{"formula": "Ga₂Al₂P₃Sb", "sg": "Pm, no. 6", "xc": "DFT (LDA)", "electron effective mass [electron masses]": 0.25}
{"formula": "WMoS₂Te₂", "case": "two-dimensional (2D) nanosheet", "xc": "rev-vdW-DF2", "electron effective mass [electron masses]": 0.47}
{"formula": "LuGaO₃", "sg": "P6₃/mmc, no. 194", "xc": "RPBE", "electron effective mass [electron masses]": 0.33}
{"formula": "AlPS₂Te₂", "sg": "C2, no. 5", "xc": "PBE+D3(BJ)", "electron effective mass [electron masses]": 0.53}
{"formula": "Mg₄ZrN₄", "sg": "P4̄3m, no. 215", "case": "(001) biaxial strain, ε = +0.5%", "xc": "rVV10", "electron effective mass [electron masses]": 0.38}
{"formula": "Mg₂Al₂O₅", "sg": "P1̄, no. 2", "xc": "DFT-PBE", "electron effective mass [electron masses]": 0.39}
{"formula": "ordered ZnS₀.₈₇₅Se₀.₁₂₅", "sg": "P3m1, no. 156", "case": "at 15 gigapascals", "xc": "DFT-PBEsol", "electron effective mass [electron masses]": 0.19}
{"formula": "WTeMo₂O₁₂", "sg": "I4mm, no. 107", "case": "(001) biaxial strain, ε = +1%", "xc": "DFT-PBE", "electron effective mass [electron masses]": 0.37}
{"formula": "In₂Ga₂P₃As", "sg": "Pmm2, no. 25", "case": "uniaxial strain ε = -1% along [100]", "xc": "DFT (LDA)", "electron effective mass [electron masses]": 0.05}
{"formula": "PbGeO₂", "sg": "P4/nmm, no. 129", "xc": "rVV10", "electron effective mass [electron masses]": 0.36}
{"formula": "YScGaN₃", "sg": "P3m1, no. 156", "xc": "RPBE", "electron effective mass [electron masses]": 0.38}
{"formula": "LuAl₃O₆", "sg": "R3, no. 146", "case": "(112̄0) biaxial strain, ε = +1.5%", "xc": "DFT-PBE", "electron effective mass [electron masses]": 0.36}